Simulation summary

According to r²SCAN+rVV10, wurtzite-structure ZnO containing 16.7 at.% lithium and 16.7 at.% indium relative to total cations (zero external stress, single Zn32Li8In8O48 SQS cell, lowest-lying free (unconstrained) switching path found, 48-f.u. cell) (remark: not checked against measurements) has a ferroelectric switching barrier of 35.2 meV per formula unit. At the r²SCAN+rVV10//rev-vdW-DF2 level, the reaction MoH2(EtCp)2* → MoH(EtCp)2* + H* on Mo(110) precovered with 9.1 NH per nm² (cell cross-section 1.75 nm^2) (remark: the same calculation in rev-vdW-DF2 missed its lab check on clean surfaces' barriers; the layer rearranges into a higher form than its reference, and a lower one may exist; an adsorbate's ring lies on the surface, and has nearly left its metal; the layer has a lower arrangement that the search missed; the barrier may be far too high, as the path may not begin at the reactant's lowest pose) shows a forward barrier E_a,fwd, referenced to the adsorbed reactant of 0.37 eV. According to r2SCAN meta-GGA, bismuth in place of an zirconium atom in amorphous Ni50Zr50 (avg. over sites) (remark: a learned potential made the glass) has a Bi Bader charge of -0.60 e, a Bader region volume of the Bi atom of 25.1 Å^3, a Bi magnetic moment of 0 Bohr magnetons and a distance between Bi and the closest atom of 2.64 Å. According to RPBE on r²SCAN geometries, an extra In atom in amorphous Ru50Ti50 (relaxed from the largest voids, mean over sites) (remark: not checked against measurements; a learned potential made the glass; some hops end in hardly any well) has an insertion energy at the transition state of the easiest hop, with respect to bulk In of 1.37 eV. According to HSE06 hybrid DFT, a carbon dopant on a silicon site complexed with an interstitial sodium atom in alpha-quartz SiO2 (space group P3_221) (charge 0, spin 1/2, about C1 symmetry, nucleus: O with 1 C at 1.38 Å, 1 Si at 1.65 Å and 1 Na at 2.28 Å, 1.38 Å from the atom with the most spin) has an oxygen-17 hyperfine interaction tensor eigenvalue closest to zero of 2.84 MHz, an intermediate-magnitude principal value of the ¹⁷O hyperfine tensor of 3.29 MHz, a ¹⁷O HFC principal value A_ii (greatest in magnitude) of -42.4 MHz and a core-polarization contribution to the ¹⁷O isotropic hyperfine coupling constant of 10.7 MHz. At the r2SCAN meta-GGA level, germanium diffusing interstitially in zirconium carbide (ZrC) (space group Fm-3m) shows a QTAIM (Bader) net atomic charge of Ge at the saddle point of 0.43 e, a local magnetic moment on Ge in the transition state of 0 Bohr magnetons, a relaxation volume at the saddle point of 22.2 Å^3, a nearest germanium-carbon distance at the transition state of 1.85 Å and a nearest germanium-zirconium distance at the transition state of 2.28 Å. According to r²SCAN on r²SCAN+rVV10 geometries, an F atom (in F4W; bonded to W; F-W 1.84 Å; one of 2 alike) of the adsorbed product of the step WF5* → WF4* + F* (earlier: WF6 dissociates at its bond to F) on clean Ge(100)-p(2×2) with buckled dimers (surface concentration Γ = 0.78 nm⁻²) (remark: the product may have lower forms; less sure, as electrons probably drifted into a level that the hole pulls down) has a Bader charge on core-ionised F, counting the hole's positive charge of 0.05 e and a number of electrons gained by the adsorbate on core-hole formation from Bader analysis, which overestimates the charge transfer of 0.68. According to DLPNO-CCSD(T)/CBS//B3LYP-D4 plus ωB97M-V/SMD solvation with no outer waters and a literature proton hydration energy, the solution-phase equilibrium [Sc(C2O4)(H2O)5]⁺ ⇄ [Sc(C2O4)(OH)(H2O)4] + H⁺ (solvent: water) (ligand, in any protonation state: oxalate) (remark: the same calculation in ωB97M-V/SMD missed its lab check; the method's mean absolute error on like measurements is 4.4 log units) has an acidity constant pK_a at 25 °C of 5.4. At the LAK on r²SCAN geometries level, a Zn atom (neighbours O at 1.98, 2.00 and 2.02 Å; H at 1.65 Å; nearest metal Ga at 2.94 Å; 1.65 Å from the defect) at an O vacancy holding one H (charge +1; as H on metal; the missing O was bonded to 1 Ga and 3 Zn; nearest metals Zn at 2.0 Å, Zn at 2.2 Å, Ga at 2.3 Å, Zn at 2.7 Å and Zn at 3.3 Å) in amorphous In-Ga-Zn oxide (In:Ga:Zn = 2:1:2) (remark: such values missed their lab check; a learned potential made the glass) shows a nuclear quadrupole coupling constant C_Q of ⁶⁷Zn of -18.6 MHz and an EFG asymmetry parameter η of 0.17. According to r2SCAN meta-GGA, an yttrium dopant on a zirconium site complexed with an yttrium dopant on a zirconium site in baddeleyite (ZrO2) (charge state 0) (remark: such values missed their lab check) has an O 1s binding energy shift relative to defect-free bulk in the initial-state approximation (single atom 1.3 Å from the defect centre) of -0.30 eV, an O 1s binding energy shift relative to defect-free bulk in the initial-state approximation (single atom 2.0 Å from the defect centre) of 2.29 eV, an O 1s binding energy shift relative to defect-free bulk in the initial-state approximation (single atom 2.5 Å from the defect centre) of -0.28 eV, an O 1s binding energy shift relative to defect-free bulk in the initial-state approximation (single atom 2.8 Å from the defect centre) of -0.16 eV, an O 1s binding energy shift relative to defect-free bulk in the initial-state approximation (single atom 2.9 Å from the defect centre) of -0.11 eV and an O 1s binding energy shift relative to defect-free bulk in the initial-state approximation (single atom 3.0 Å from the defect centre) of -0.13 eV. At the harmonic transition-state theory on rev-vdW-DF2 level, Al(CH3)3(ads) → Al(CH3)2(ads) + CH3(ads) on Pt(111) (remark: this method missed its lab check on barriers; a bond is so stretched that an adsorbate may be little more than its pieces; a reactant or product has no intact minimum; further bonds break past the saddle) shows a log10 k_f(200 °C) in s⁻¹ of 12.0, a log10 k_f(300 °C) in s⁻¹ of 12.1 and a log10 k_f(400 °C) in s⁻¹ of 12.2. According to r²SCAN+rVV10, the reaction Si3H8(g) → Si2H5* + SiH3* (dissociative adsorption; Si2H5 goes to the Ge atom and SiH3 to the Sn atom) at the two atoms of one dimer (bare Ge and bare Sn) on otherwise H-covered Ge(001) with a (2×1) reconstruction (periodic surface cell, 2.56 nm²) (remark: not checked against measurements; one fragment hasn't reached its own site; other bonds change too) has an energy of the product relative to the separated reactants of -0.52 eV. At the RPBE-D3//r²SCAN+rVV10 level, NH2 on a GaN(0001) slab with 75% as many Cl as top Ga atoms (intact molecule, surface coverage 0.95 nm^-2) (remark: not checked against measurements; distant slab atoms move, so it may depend on the cell's size; the slab has an unscreened polarization field) shows a binding energy to the surface (negative if bound) of -1.45 eV. According to CCSD(T)//PBE0-D3(BJ), the gas-phase reaction GaCl2(OAc) → GaCl2 + OAc (remark: not checked against measurements; the program warned about an electronic state) has a BDE_298 of 458.5 kJ mol⁻¹. At the r²SCAN ΔSCF on HSE06 geometries level, a Ga atom (bonded to 4 N at 1.83 to 1.94 Å; 1.8 Å from the defect's centre; 1.6 Å into the GaN from the interface at the N face (000-1) of GaN) at an N dangling bond (backed by three Ga) (charge -1; 1.0 Å into the GaN from the interface at the N face (000-1) of GaN) in a stack of SiO2 on the polar faces of GaN (remark: atoms' shifts narrowly missed their lab check; one small model of the interface) shows a Ga 2p BE shift vs. the same atom without the defect of -1.07 eV. At the r²SCAN+rVV10//rev-vdW-DF2 level, SiH3Cl(ads) → SiH3(ads) + Cl(ads) on Si-terminated tetragonal MoSi2(112), CO-precovered at 9.7 nm⁻² (cell cross-section 1.24 nm^2) (remark: the same calculation in rev-vdW-DF2 missed its lab check on clean surfaces' barriers; the surface itself rearranges; the layer rearranges into a lower form than its reference; an adsorbed state may be short-lived; the layer has a lower arrangement that the search missed; counts from the reactant's rearranged layer; the top may be too high, as its layer is in a higher form than the reactant's; may include a further rebuilding of the surface; only an estimate, as no saddle converged) shows a forward barrier E_a,fwd, referenced to the adsorbed reactant of 2.01 eV. According to RPBE//r²SCAN+rVV10, the reaction Zr* + 4 F* + H2O(g) → ZrF3(OH)(g) + HF(g) at the added Zr atom (originally bonded to 6 F) on β-ZrF4(100) with one added ZrF4 unit (1.54 nm^2 surface supercell) (remark: r2SCAN+rVV10 missed its lab check on which materials etch) has an overall reaction energy per removed atom of 0.36 eV. At the r²SCAN+rVV10 on rescaled r²SCAN geometries level, an interstitial sulfur atom in tantalum nitride (TaN) (space group P-6m2) (energetically most favorable site, S from gaseous S2 dislodges N and takes its place, 6 Ta and 4 N around S, host N moved off regular sites) (remark: not checked against measurements; the small cell strains the interstitial, raising its energy) shows a solution energy without ZPE correction of 6.05 eV and a solution energy including r2SCAN zero-point energy of 6.12 eV. According to DD-RSH-CAM, a platinum dopant on a molybdenum site in 2H-MoSe2 has a maximum stable charge state of 1 e. At the r²SCAN+rVV10 level, a free-standing (100) film of 6 cation layers cut from α-PbO2-type (Pbcn) GeO2 (indexed on a 4.3 × 5.3 × 4.8 Å cell, with 3 H2O taken up on each face per 25 Å² cell) (remark: not checked against measurements; some molecules are loosely bound and turn easily; sensitive to the arrangement of H; the k-mesh can miss a band edge) shows a depth of the valence band maximum below the higher of the two surface vacuum levels of 7.46 eV, an ionisation energy I measured to the lower of the slab's two vacuum levels of 7.37 eV, an E_vac − E_CBM at the surface with the higher vacuum level of 4.07 eV, an E_EA on the low-vacuum-level side of the slab of 3.99 eV and a calculated bandgap (counting any surface states) of 3.39 eV. At the r2SCAN meta-GGA level, an In atom (bonded to 5 O at 2.08 to 2.30 Å) in In-Ga-Zn oxide (amorphous, 3:1:1 metal atomic ratio) (pristine, quenched model 8) (remark: such values missed their lab check, which had only other elements; a learned potential made the glass) shows a ¹¹⁵In NQCC (C_Q) of -246 MHz and an EFG asymmetry parameter η of 0.45. At the one-shot HSE06 on r²SCAN+rVV10 orbitals and geometries level, a free-standing (011) film of 8 cation layers cut from polar orthorhombic (Pca21) HfO2 (polar axis c, bare) (remark: not checked against measurements; includes the effect of the field from its faces' net charge; it may have no barrier to the lower form; only metastable) shows a surface excess energy per unit area relative to the parent crystal, averaged over both sides of 1.731 J m⁻² and an E − E(bulk monoclinic P21/c) of 573.3 meV per cation. At the collision-limit rate theory on PBE0-D3(BJ)//ωB97X-D3(BJ) level, the ligand redistribution Zr(C2H5)F3(g) + Zn(C2H5)2(g) → Zr(C2H5)2F2(g) + Zn(C2H5)F(g) (remark: not checked against measurements; no saddle was found, and the real rate may be far lower) shows a log10 of the upper-bound bimolecular rate constant in cm³/(molecule·s) at 100 °C (high-pressure limit) of -25.2, a log10 of the upper-bound bimolecular rate constant in cm³/(molecule·s) at 200 °C (high-pressure limit) of -21.9, a log10 of the upper-bound bimolecular rate constant in cm³/(molecule·s) at 300 °C (high-pressure limit) of -19.7 and a log10 of the upper-bound bimolecular rate constant in cm³/(molecule·s) at 400 °C (high-pressure limit) of -18.1. According to HSE06 ΔSCF on r²SCAN+rVV10 geometries, an O atom (bonded to H and C, and to Al of the surface; donating an H bond to F) of intact adsorbed acetic acid on (0001)-oriented AlN with three-quarters of a monolayer of fluorine atoms, referenced to the topmost aluminum layer (surface concentration Γ = 1.00 nm⁻²) (remark: not checked against measurements; the slab has an unscreened polarization field; a bond of the surface opens) has an O 1s BE shift (ref. O bound to H and C in AcOH gas) of 1.25 eV.